The point defect $\mathrm{Cl_{O}}$ in S$_2$I$_2$O$_{11}$ (space group P2$_1$/c, No. 14) (position 4e, fractional coordinates 0.08, 0.67, 0.68, with the crystal's decomposition phases as atomic reservoirs) was studied in r2SCAN+rVV10 with HSE06 band edges, where its E$_f$(q = +1, E$_F$ = E$_{VBM}$) equals -0.54 eV, its E$_f$(q = 0, E$_F$ = E$_{VBM}$) equals 2.44 eV and its E$_f$(q = -1, E$_F$ = E$_{VBM}$) equals 5.72 eV. Within r2SCAN+rVV10 with HSE06 band edges, the point defect $\mathrm{F_{Se}}$ in CsTeSe$_3$ (space group P2$_1$/c, No. 14) (4e site at (0.12, 0.6, 0.47), most favorable growth conditions for the defect) (remark: further charges may be stable) is found to have an E$_f$(q = +1, E$_F$ = E$_{VBM}$) of 1.19 eV, an E$_f$(q = 0, E$_F$ = E$_{VBM}$) of 1.04 eV and an E$_f$(q = -1, E$_F$ = E$_{VBM}$) of 1.59 eV. Within r2SCAN with HSE06 band edges, the point defect $\mathrm{F_{S}}$ in ordered Cd$_{0.75}$Zn$_{0.25}$S (space group P$\bar{4}$3m, No. 215) (in the growth limit that most favours this defect) is found to have an E$_f$(q = +1, E$_F$ = E$_{VBM}$) of -0.88 eV and an E$_f$(q = -1, E$_F$ = E$_{VBM}$) of 3.36 eV. The point defect $\mathrm{H_{i}}$ in antiferroelectric ZrPbO$_3$ (in the growth limit that most favours this defect) was studied in r2SCAN with HSE06 band edges (remark: further charges may be stable), where its E$_f$(q = +1, E$_F$ = E$_{VBM}$) equals -1.17 eV and its E$_f$(q = -1, E$_F$ = E$_{VBM}$) equals 4.71 eV.